Formula & Space group & System & Theory & Remark & Result & experiment \\
\hline
Ti2CN & Pmm2 & - & GFN1-xTB (tight binding) & - & V/N 10.2 A^3/atom & - \\
CaCd2As2 & P-3m1 & - & PET-OMAD-S (machine-learned potential) & - & lowest Γ-point phonon frequency excluding acoustic modes (imaginary reported as negative) 64.51 cm⁻¹ & - \\
ordered In0.25Ga0.5Al0.25As & R3m & uniaxial [0001] strain of -3% & GFN1-xTB (tight binding) & - & V/N 23.4 A^3/atom & - \\
MgSO4 & Cmcm & uniaxial [010] strain of -0.75% & DFT-LDA & - & electron effective mass m* 0.50 m0 & - \\
CaPbHf2O6 & Amm2 & - & DFT (PBEsol) & - & V/N 13.4 A^3/atom & - \\
V2O5 & - & free-standing 2D crystal, uniaxial strain of +3% parallel to the shortest primitive vector & DFT (PBE) & - & in-plane transverse strain -2.155 % & - \\
CuF2 & - & free-standing 2D crystal, using the AgF2 cell parameters & PBE+U & - & electron affinity χ 5.56 eV & - \\
NbWB2 & Amm2 & - & DFT-LDA & - & V/N 10.5 A^3/atom & - \\
ordered Zn0.5Cd0.5Ge0.5Si0.5O3 & R3 & uniaxial [0001] strain of +2% & r2SCAN meta-GGA & - & V/N 10.4 A^3/atom & - \\
HfSnSiGeO8 & Cm & - & MACE-MPA-0 (machine-learned potential) & - & V/N 12.0 A^3/atom & - \\
γ-CuBr & - & +2% isotropic strain within the (001) plane & DFT (PBEsol) & - & calculated lowest direct band-gap energy E_dir 0.386 eV & unstrained CuBr (cubic, F-43m): band gap = 2.94 eV (293 K) \\
TaReS2Se2 & P-6m2 & - & DFT-LDA & - & near-Fermi-level density of states (DOS, window half-width ≈ 0.2 eV) 0.743 states/eV per atom & - \\
Al3InN4 & P63mc & +3% biaxial strain in the (0001) plane & DFT (PBEsol) & - & E(ε) − E(0) 22.92 meV per atom; average in-plane normal stress (+ tensile, − compressive) 10.21 GPa & - \\
TaO2 & - & free-standing 2D crystal & revPBE & - & work function 6.81 eV & - \\
HoPtBi & P42/mmc & - & DFT (PBEsol) & - & V/N 25.5 A^3/atom & - \\
Ba3FeN3 & P63/m & (0001) in-plane biaxial strain of -4.5%, no out-of-plane cell relaxation & DFT (PBEsol) & - & magnetization M 0.00 Bohr magnetons per atom & - \\
V2SbTe & P-6m2 & - & r2SCAN meta-GGA & not the ground state & calculated bandgap energy 0.00 eV & - \\
GaB5N3P3 & P-6m2 & - & rev-vdW-DF2 & - & V/N 13.2 A^3/atom & - \\
Ta2WSi6 & C222 & - & r2SCAN+rVV10 & - & near-Fermi-level density of states (DOS, window half-width ≈ 0.2 eV) 0.272 states/eV per atom & - \\
spinel CdFe2O4 & Fd-3m & - & DFT (PBE) & not the ground state & magnetization M 1.36 Bohr magnetons per atom & - \\
BaSr2MnO5 & I4/mcm & - & PBE+U & - & magnetization M 0.00 Bohr magnetons per atom & - \\
ordered Hf0.75Zr0.25O2 & I-42m & -1% isotropic strain within the (001) plane & DFT (PBE) & - & ε_zz (z normal to the (001) plane) 0.443 % & - \\
LaFeCrO4 & R3m & - & DFT (PBE) & - & enthalpy of formation -2.07 eV/atom & - \\
ordered ZnS0.5Se0.5 & P3m1 & -1.2% isotropic strain within the (0001) plane & DFT (PBEsol) & - & E(ε) − E(0) 2.942 meV per atom; average in-plane normal stress (+ tensile, − compressive) -1.764 GPa & - \\